Relaxed structures from a DFT study of C on Ga's site at the As core of the perfect 60° dislocation in GaAs (F-43m)

They can include metastable forms and reference structures, such as a clean host or a free molecule. Learned potentials proposed many of the starting structures, and made any amorphous part.

The defect in the dipole's cell (As288CGa287, net moment 1 μB), relaxed in r2SCAN:
576
Lattice="18.9511 -19.7375 -0.8986 22.6495 19.7375 0.508 0 0 16.0337" pbc="T T T"
As 24.817 -0.432 -0.225
As 16.006 -3.748 0.041
As 23.003 -3.708 0.013
Ga 18.27 -2.877 -0.031
Ga 25.314 -2.871 0.014
Ga 23.175 -6.171 0.142
As 20.645 -16.853 0.207
Ga 23.02 -16.02 0.207
As 23.186 -13.555 0.237
As 25.604 -10.274 0.233
Ga 20.923 -9.449 0.222
As 20.865 -6.988 0.163
As 27.956 -6.921 0.209
Ga 16.247 -6.185 0.208
As 30.339 -3.438 0.186
Ga 16.122 -16.032 0.266
As 16.273 -13.575 0.327
Ga 25.55 -12.764 0.257
Ga 18.576 -12.736 0.265
As 18.618 -10.28 0.267
Ga 27.952 -9.439 0.276
As 13.976 -7.003 0.342
Ga 30.301 -5.99 0.279
Ga 11.622 -2.998 0.317
Ga 14.047 -9.446 0.36
As 11.162 -0.628 0.403
As 11.784 -10.297 0.507
Ga 32.884 -2.74 0.495
Ga 9.472 -6.373 0.612
As 7.164 -7.05 0.717
As 9.477 -3.989 0.719
As 40.444 -0.429 0.656
As 33.519 -0.32 0.725
Ga 35.926 0.439 0.681
Ga 5.234 -2.851 0.839
As 36.466 2.865 0.834
Ga 1.213 0.448 1.039
Ga 32.133 3.963 1.006
Ga 34.443 7.032 0.957
As 5.732 -0.431 1.064
Ga 8.143 0.345 1.069
As 8.825 2.753 1.143
As 32.128 6.355 1.058
As 29.897 3.11 1.157
Ga 27.56 7.077 1.246
Ga 29.814 10.277 1.161
Ga 11.36 3.465 1.292
As 11.316 6.009 1.264
Ga 13.654 6.93 1.34
As 13.661 9.448 1.283
As 27.523 9.498 1.257
Ga 22.983 10.287 1.349
Ga 25.35 13.598 1.331
Ga 25.447 3.74 1.415
As 18.411 6.159 1.416
As 25.313 6.188 1.355
Ga 20.718 6.988 1.408
As 20.678 9.449 1.378
Ga 16.007 10.275 1.354
As 23.045 12.745 1.374
As 16.071 12.761 1.356
Ga 18.432 13.559 1.396
As 25.554 16.049 1.396
As 16.26 2.848 1.483
As 23.21 2.86 1.51
Ga 18.564 3.695 1.504
As 18.637 16.023 1.455
Ga 21.01 16.87 1.462
As 14.459 -0.521 1.583
Ga 16.687 0.406 1.691
Ga 23.617 0.419 1.738
As 21.358 -0.438 1.759
As 28.271 -0.359 1.778
As 19.469 -3.71 2.005
Ga 21.76 -2.882 1.976
Ga 30.277 0.889 2.045
As 26.595 -3.657 2.063
Ga 14.92 -2.916 2.073
Ga 28.948 -2.77 2.122
Ga 19.535 -16.018 2.221
Ga 22.036 -12.731 2.242
As 22.086 -10.265 2.23
Ga 24.419 -9.453 2.228
As 17.397 -7 2.218
As 24.382 -6.977 2.163
Ga 19.68 -6.162 2.152
Ga 26.712 -6.137 2.189
As 17.201 -16.875 2.257
As 19.706 -13.559 2.262
Ga 15.169 -12.709 2.336
As 29.119 -10.316 2.301
Ga 17.469 -9.449 2.269
As 31.48 -6.886 2.314
As 12.735 -3.836 2.334
As 15.179 -10.264 2.357
Ga 12.861 -6.248 2.395
Ga 10.634 -9.527 2.53
Ga 33.86 -6.121 2.457
As 34.029 -3.639 2.505
As 10.614 -7.127 2.583
Ga 36.467 -2.864 2.568
Ga 6.078 -6.205 2.747
As 36.99 -0.433 2.674
Ga 39.367 0.424 2.672
As 6.174 -3.773 2.841
Ga 8.471 -3.082 2.775
Ga 32.575 0.719 2.769
Ga 35.461 3.781 2.857
As 35.538 6.207 2.939
As 2.287 -0.41 3.038
As 33.17 3.08 2.978
As 9.056 -0.719 3.096
Ga 4.66 0.44 3.069
As 5.206 2.866 3.104
Ga 7.65 3.624 3.143
Ga 30.992 7.11 3.087
As 30.962 9.514 3.142
Ga 28.761 3.902 3.178
As 7.759 6.114 3.167
As 28.713 6.312 3.233
Ga 10.138 6.895 3.247
As 12.673 2.718 3.333
As 24.115 9.458 3.348
Ga 12.49 10.323 3.268
Ga 26.395 10.308 3.278
As 26.431 12.745 3.323
As 26.595 2.91 3.425
Ga 14.993 3.647 3.444
As 14.882 6.129 3.368
As 21.884 6.161 3.418
Ga 17.211 6.971 3.407
Ga 24.163 7.007 3.364
As 17.186 9.447 3.367
Ga 19.516 10.267 3.382
As 19.584 12.732 3.397
Ga 21.914 13.57 3.389
As 22.126 16.027 3.449
Ga 24.466 16.893 3.42
Ga 13.15 0.257 3.458
As 19.767 2.861 3.533
Ga 22.042 3.704 3.501
As 17.897 -0.438 3.737
Ga 20.158 0.416 3.725
Ga 27.041 0.492 3.731
As 24.814 -0.432 3.785
As 22.983 -3.707 4.017
Ga 18.316 -2.875 4.01
Ga 25.3 -2.872 4.019
Ga 23.167 -6.168 4.148
As 16.075 -3.745 4.103
As 20.647 -16.858 4.215
Ga 23.023 -16.026 4.214
As 23.187 -13.559 4.244
As 25.605 -10.279 4.243
Ga 20.915 -9.444 4.228
As 20.855 -6.983 4.167
As 27.956 -6.924 4.218
Ga 16.255 -6.184 4.229
As 30.341 -3.438 4.193
Ga 16.118 -16.02 4.271
As 16.265 -13.559 4.329
Ga 25.552 -12.77 4.268
Ga 18.571 -12.73 4.27
As 18.609 -10.272 4.271
Ga 27.952 -9.442 4.287
Ga 30.301 -5.99 4.289
Ga 14.057 -9.462 4.389
As 13.995 -7.035 4.393
Ga 11.645 -3.009 4.416
As 11.14 -0.639 4.401
As 11.782 -10.292 4.509
Ga 32.885 -2.739 4.503
Ga 9.472 -6.381 4.613
As 7.162 -7.054 4.724
As 9.482 -3.998 4.724
As 40.446 -0.433 4.666
As 33.519 -0.318 4.732
Ga 35.927 0.44 4.688
As 36.466 2.866 4.84
Ga 5.176 -2.854 4.873
Ga 32.134 3.962 5.014
Ga 34.44 7.037 4.963
As 5.715 -0.44 5.078
Ga 8.13 0.337 5.077
Ga 1.213 0.443 5.053
As 32.128 6.353 5.066
As 8.821 2.743 5.152
As 29.897 3.109 5.165
Ga 29.81 10.275 5.168
Ga 11.355 3.457 5.296
As 11.316 6.004 5.272
Ga 13.652 6.927 5.349
Ga 27.559 7.074 5.255
As 13.661 9.446 5.292
As 27.519 9.495 5.266
Ga 25.336 13.591 5.344
Ga 25.445 3.738 5.424
As 18.406 6.153 5.425
As 25.311 6.185 5.364
Ga 20.712 6.983 5.417
As 20.672 9.444 5.388
Ga 16.007 10.273 5.363
Ga 22.976 10.282 5.36
As 23.034 12.74 5.386
As 16.073 12.76 5.365
Ga 18.435 13.558 5.405
As 25.515 16.042 5.421
As 16.252 2.839 5.489
As 23.207 2.858 5.521
Ga 18.556 3.689 5.513
As 18.645 16.021 5.463
Ga 21.023 16.866 5.47
As 14.447 -0.54 5.576
Ga 16.674 0.395 5.693
Ga 23.613 0.418 5.748
As 21.354 -0.44 5.768
As 28.271 -0.359 5.785
As 19.48 -3.711 6.048
Ga 21.768 -2.882 6.001
As 26.595 -3.657 6.064
Ga 14.915 -2.925 6.103
Ga 28.948 -2.77 6.127
Ga 30.277 0.887 6.052
Ga 19.534 -16.018 6.224
Ga 22.034 -12.73 6.245
As 22.085 -10.264 6.232
Ga 24.418 -9.452 6.233
As 17.402 -7.001 6.238
As 24.38 -6.976 6.166
Ga 19.684 -6.164 6.168
Ga 26.711 -6.136 6.194
As 17.2 -16.875 6.258
As 19.704 -13.558 6.265
As 29.119 -10.327 6.311
Ga 17.471 -9.449 6.284
As 31.479 -6.891 6.323
Ga 15.171 -12.712 6.353
As 15.182 -10.269 6.386
Ga 12.858 -6.244 6.424
Ga 10.635 -9.533 6.536
Ga 33.859 -6.124 6.465
As 12.726 -3.83 6.457
As 34.028 -3.641 6.512
As 10.614 -7.133 6.588
Ga 36.467 -2.865 6.574
As 36.988 -0.433 6.681
Ga 39.363 0.425 6.677
Ga 6.075 -6.209 6.752
Ga 8.467 -3.099 6.76
Ga 32.575 0.719 6.777
As 6.169 -3.777 6.851
Ga 35.461 3.78 6.864
As 35.538 6.205 6.943
As 33.169 3.079 6.987
As 9.057 -0.738 7.098
As 2.288 -0.412 7.055
Ga 4.664 0.435 7.087
As 5.202 2.862 7.116
Ga 30.992 7.107 7.095
As 30.962 9.51 7.147
Ga 7.647 3.607 7.154
Ga 28.762 3.901 7.185
As 7.759 6.101 7.179
As 28.713 6.31 7.241
As 12.665 2.705 7.342
Ga 10.139 6.878 7.261
Ga 12.489 10.316 7.278
Ga 26.392 10.305 7.287
As 26.429 12.742 7.332
Ga 13.145 0.244 7.448
As 26.597 2.91 7.433
As 14.877 6.12 7.378
As 21.879 6.156 7.427
Ga 17.206 6.965 7.416
Ga 24.159 7.004 7.373
As 17.183 9.441 7.377
As 24.112 9.454 7.357
Ga 19.512 10.263 7.393
As 19.581 12.729 7.408
Ga 21.91 13.567 7.403
As 19.758 2.853 7.543
Ga 14.985 3.636 7.452
Ga 22.035 3.699 7.51
As 22.121 16.025 7.47
Ga 24.459 16.892 7.452
As 17.883 -0.447 7.745
Ga 20.149 0.407 7.734
Ga 27.044 0.493 7.739
As 24.818 -0.433 7.791
As 23.006 -3.709 8.025
Ga 18.285 -2.881 8.042
Ga 25.316 -2.871 8.027
As 20.643 -16.854 8.222
Ga 23.018 -16.019 8.22
As 23.184 -13.554 8.25
As 25.603 -10.275 8.247
Ga 20.922 -9.449 8.236
As 20.866 -6.989 8.176
As 27.955 -6.923 8.223
Ga 16.254 -6.183 8.247
Ga 23.175 -6.171 8.156
As 16.025 -3.746 8.16
As 30.34 -3.438 8.2
Ga 16.121 -16.032 8.277
As 16.273 -13.576 8.334
Ga 25.549 -12.765 8.27
Ga 18.576 -12.737 8.277
As 18.617 -10.281 8.277
Ga 27.951 -9.441 8.292
Ga 30.3 -5.99 8.295
Ga 14.051 -9.453 8.413
As 13.986 -7.014 8.428
As 11.133 -0.616 8.415
As 11.785 -10.304 8.512
Ga 11.605 -2.99 8.519
Ga 32.884 -2.74 8.51
Ga 9.473 -6.394 8.615
As 7.162 -7.059 8.729
As 9.457 -4.011 8.722
As 40.439 -0.43 8.674
As 33.519 -0.32 8.74
Ga 35.925 0.439 8.696
As 36.465 2.865 8.847
Ga 5.215 -2.86 8.902
Ga 32.134 3.962 9.024
Ga 34.444 7.027 8.969
As 5.73 -0.444 9.098
Ga 8.162 0.291 9.103
Ga 1.206 0.447 9.061
As 32.128 6.353 9.076
As 8.812 2.715 9.169
As 29.897 3.11 9.175
Ga 29.812 10.269 9.173
Ga 11.336 3.405 9.315
As 11.313 5.971 9.287
Ga 27.559 7.073 9.262
As 13.657 9.433 9.302
As 27.52 9.493 9.274
Ga 25.447 3.739 9.431
As 18.4 6.143 9.434
As 25.312 6.185 9.372
Ga 13.644 6.908 9.361
Ga 20.708 6.977 9.427
As 20.671 9.44 9.397
Ga 16.001 10.265 9.373
Ga 22.977 10.28 9.37
As 23.038 12.739 9.398
As 16.068 12.754 9.374
Ga 18.429 13.555 9.415
Ga 25.342 13.591 9.356
As 25.54 16.042 9.442
As 16.237 2.818 9.5
As 23.21 2.858 9.527
Ga 18.545 3.678 9.524
As 18.636 16.019 9.473
Ga 21.009 16.868 9.48
As 14.417 -0.545 9.601
Ga 16.662 0.374 9.706
As 21.36 -0.441 9.772
As 28.272 -0.359 9.794
Ga 23.618 0.419 9.753
As 19.512 -3.718 10.039
Ga 21.791 -2.881 10.001
As 26.599 -3.657 10.076
Ga 28.951 -2.77 10.136
Ga 30.277 0.888 10.06
Ga 19.533 -16.018 10.235
As 22.088 -10.265 10.243
Ga 24.42 -9.452 10.241
As 17.416 -7.014 10.239
As 24.384 -6.977 10.177
Ga 19.696 -6.172 10.175
Ga 26.714 -6.136 10.203
Ga 14.844 -2.913 10.179
As 17.2 -16.876 10.27
As 19.705 -13.559 10.275
Ga 22.034 -12.73 10.255
As 29.117 -10.323 10.316
Ga 17.481 -9.461 10.289
As 31.478 -6.89 10.33
Ga 15.177 -12.734 10.354
As 15.197 -10.297 10.381
Ga 10.638 -9.569 10.539
Ga 12.839 -6.261 10.475
Ga 33.857 -6.124 10.472
As 34.025 -3.641 10.521
As 10.615 -7.173 10.58
Ga 36.462 -2.864 10.583
As 12.588 -3.823 10.656
As 36.986 -0.433 10.691
Ga 39.361 0.424 10.688
Ga 6.086 -6.217 10.76
Ga 8.511 -3.118 10.782
Ga 32.574 0.718 10.785
As 6.21 -3.789 10.89
Ga 35.461 3.778 10.873
As 33.17 3.077 10.995
As 35.538 6.202 10.954
As 9.141 -0.793 11.142
As 2.283 -0.408 11.059
Ga 4.656 0.447 11.086
As 5.198 2.872 11.121
Ga 30.989 7.104 11.105
Ga 7.642 3.622 11.156
Ga 28.761 3.901 11.195
As 7.755 6.111 11.181
As 30.961 9.507 11.156
As 28.711 6.31 11.25
Ga 10.136 6.885 11.258
Ga 12.488 10.318 11.283
Ga 26.4 10.307 11.296
As 26.438 12.743 11.344
As 12.608 2.591 11.381
As 26.596 2.911 11.441
As 14.856 6.073 11.386
As 21.884 6.16 11.435
Ga 17.189 6.94 11.424
Ga 24.164 7.007 11.381
As 17.174 9.424 11.384
As 24.119 9.458 11.366
Ga 19.505 10.254 11.401
As 19.577 12.723 11.415
Ga 21.906 13.565 11.41
Ga 13.137 0.116 11.545
As 19.766 2.857 11.548
Ga 14.95 3.571 11.468
Ga 22.042 3.704 11.516
As 22.114 16.025 11.474
Ga 24.45 16.895 11.452
As 17.901 -0.445 11.748
Ga 20.163 0.413 11.736
Ga 27.044 0.493 11.747
As 24.818 -0.433 11.8
As 23.005 -3.708 12.038
Ga 18.343 -2.874 12.02
Ga 25.316 -2.871 12.038
As 16.108 -3.762 12.109
As 20.643 -16.853 12.231
Ga 23.018 -16.018 12.23
Ga 20.925 -9.451 12.246
As 20.87 -6.99 12.187
As 27.956 -6.922 12.233
Ga 16.27 -6.204 12.245
Ga 23.178 -6.171 12.166
As 30.34 -3.438 12.21
Ga 16.121 -16.032 12.289
As 16.272 -13.576 12.348
As 23.185 -13.553 12.26
Ga 25.549 -12.765 12.28
Ga 18.576 -12.738 12.288
As 18.62 -10.282 12.289
As 25.603 -10.275 12.257
Ga 27.951 -9.44 12.3
Ga 30.301 -5.99 12.303
Ga 14.07 -9.511 12.405
As 14.022 -7.088 12.406
C 11.605 -3.195 12.391
As 11.784 -10.307 12.528
Ga 32.883 -2.74 12.519
As 11.245 -1.178 12.46
Ga 9.555 -6.389 12.617
As 7.216 -7.001 12.738
As 9.741 -3.964 12.673
As 40.44 -0.43 12.683
As 33.517 -0.32 12.749
Ga 35.924 0.439 12.706
Ga 5.195 -2.842 12.892
As 36.465 2.865 12.858
Ga 32.134 3.958 13.032
Ga 34.442 7.024 12.982
As 5.746 -0.424 13.081
Ga 8.174 0.327 13.084
Ga 1.207 0.448 13.069
As 32.127 6.349 13.084
As 8.81 2.745 13.167
As 29.897 3.107 13.183
Ga 29.843 10.31 13.185
Ga 11.341 3.453 13.325
As 11.311 5.997 13.288
Ga 27.571 7.092 13.272
As 13.658 9.437 13.306
As 27.546 9.519 13.283
Ga 25.452 3.748 13.44
As 18.406 6.152 13.441
As 25.322 6.198 13.38
Ga 13.65 6.916 13.363
Ga 20.714 6.984 13.433
As 20.675 9.445 13.404
Ga 16.003 10.268 13.378
Ga 22.979 10.285 13.377
As 23.04 12.744 13.404
As 16.069 12.756 13.38
Ga 18.43 13.556 13.421
Ga 25.344 13.597 13.362
As 25.53 16.05 13.44
As 16.256 2.835 13.509
As 23.214 2.865 13.535
Ga 18.561 3.691 13.527
As 18.635 16.021 13.48
Ga 21.009 16.869 13.488
As 14.474 -0.512 13.625
Ga 16.71 0.402 13.715
As 21.361 -0.437 13.782
As 28.271 -0.36 13.803
Ga 23.62 0.423 13.762
Ga 14.869 -2.91 14.02
Ga 21.786 -2.878 14.015
As 12.604 -3.78 14.116
As 19.504 -3.714 14.05
As 26.599 -3.657 14.087
Ga 28.95 -2.77 14.147
Ga 30.276 0.886 14.072
Ga 19.534 -16.018 14.245
As 24.384 -6.977 14.187
Ga 19.696 -6.169 14.182
Ga 26.714 -6.136 14.213
As 17.2 -16.876 14.28
As 19.706 -13.559 14.286
Ga 22.035 -12.73 14.266
As 22.088 -10.265 14.254
As 29.118 -10.319 14.324
Ga 17.48 -9.46 14.299
Ga 24.42 -9.452 14.252
As 17.416 -7.012 14.252
As 31.479 -6.889 14.338
Ga 15.177 -12.733 14.371
As 15.197 -10.296 14.4
Ga 12.829 -6.243 14.356
Ga 33.858 -6.123 14.48
As 34.025 -3.64 14.529
Ga 10.639 -9.552 14.558
As 10.612 -7.151 14.622
Ga 36.462 -2.864 14.592
As 36.986 -0.433 14.699
Ga 39.362 0.424 14.697
Ga 6.102 -6.192 14.766
As 6.259 -3.761 14.827
Ga 8.581 -3.063 14.753
Ga 32.574 0.717 14.796
Ga 35.461 3.777 14.883
As 33.169 3.077 15.005
As 35.539 6.202 14.965
As 9.095 -0.692 15.118
As 2.295 -0.407 15.061
Ga 4.673 0.447 15.09
As 5.202 2.874 15.13
Ga 30.991 7.108 15.111
Ga 7.644 3.623 15.171
Ga 28.762 3.903 15.202
As 7.756 6.113 15.191
As 30.963 9.513 15.167
As 28.713 6.313 15.259
Ga 10.135 6.891 15.271
Ga 12.489 10.319 15.29
Ga 26.406 10.317 15.3
As 26.451 12.756 15.343
As 12.678 2.723 15.363
As 26.597 2.912 15.45
As 14.883 6.129 15.393
As 21.886 6.163 15.442
Ga 17.212 6.972 15.433
Ga 24.166 7.012 15.388
As 17.185 9.447 15.392
As 24.124 9.464 15.371
Ga 19.515 10.267 15.408
As 19.582 12.732 15.423
Ga 21.911 13.571 15.417
Ga 13.18 0.269 15.516
Ga 14.999 3.649 15.471
Ga 22.043 3.706 15.524
As 22.117 16.029 15.481
Ga 24.452 16.898 15.458
As 19.767 2.859 15.556
Ga 20.164 0.413 15.749
As 17.899 -0.436 15.764
Ga 27.043 0.493 15.756
